First-principles data

Formula  Symmetry  Case  Theory  Remark  Energy relative to the R3m order with 25% unlike pairs [meV/atom]
Cd2STe  R3m  R3m order with 38% unlike pairs  Stillinger-Weber (force field)  -  0.096
Mg2Hg2ZnTe5  R3m, rhombohedral  R3m site ordering, fraction of unlike pairs = 12%  hybrid DFT (HSE06)  doubtful: it includes the strain energy of another functional's geometry  1.678
Hg2SSe  R3m  R3m order with 50% unlike pairs  DFT (PBEsol)  -  0.134
ordered AlAs0.375Sb0.625  R3m, rhombohedral  R3m site ordering, fraction of unlike pairs = 12%  DFT (PBEsol)  -  -0.790
ordered In0.5Ga0.5P  R3m, rhombohedral  R3m site ordering, fraction of unlike pairs = 12%  SCAN+rVV10  doubtful: it includes the strain energy of another functional's geometry  -0.164
ordered ZnSe0.5Te0.5  R3m, rhombohedral  R3m site ordering, fraction of unlike pairs = 12%  DFT (r2SCAN)  -  -0.786
TiSiC2  R3m  R3m order with 50% unlike pairs  PET-OMAD-S (machine-learned potential)  -  44.98